Computed values

According to ωB97M-V//r2SCAN+rVV10, (cyclopentadienyl)tris(dimethylamido)hafnium adsorbed on a full inhibitor layer of benzotriazole (bound by benzotriazole + NH2* → C6H4N3* + NH3; 3.4 per nm²), less one molecule per cell, on amorphous Si3N4 with 4.3 NH2 and 4.3 NH per nm² (1.16 nm² cell) (remark: not checked against measurements; one patch of a glass that a learned potential made; the slab has a lower form) has a molecular adsorption energy, E(surface + molecule) − E(surface) − E(molecule) of -1.21 eV.

At the optB88-vdW//r2SCAN+rVV10 level, HfCl4 adsorbed on Ru(0001) with 1 ML of H in fcc hollow sites (in-plane cell area 1.01 nm²) (remark: not checked against measurements) shows a molecular adsorption energy, E(surface + molecule) − E(surface) − E(molecule) of -0.54 eV.

At the rev-vdW-DF2//r2SCAN+rVV10 level, MoO2Cl2 adsorbed on a full inhibitor layer of butyl(dimethylamino)dimethylsilane (bound by SiMe2(nBu)(NMe2) + H* → SiC6H15* + C2H7N; 2.1 per nm²), less one molecule per cell, on amorphous SiO2 with 4.1 OH per nm² (1.45 nm² cell) (remark: not checked against measurements; one patch of a glass that a learned potential made; the slab has a lower form) shows a molecular adsorption energy, E(surface + molecule) − E(surface) − E(molecule) of -0.53 eV.

At the optB88-vdW//r2SCAN+rVV10 level, Mo(CO)6 adsorbed on a full inhibitor layer of 3-hexyne (bound by hexyne → C6H9* + ½ H2; 3.4 per nm²), less one molecule per cell, on bare W(110) slab (in-plane cell area 1.48 nm²) (remark: not checked against measurements; the adsorbed molecule has taken so much charge that it has all but reacted) shows a molecular adsorption energy, E(surface + molecule) − E(surface) − E(molecule) of -3.16 eV.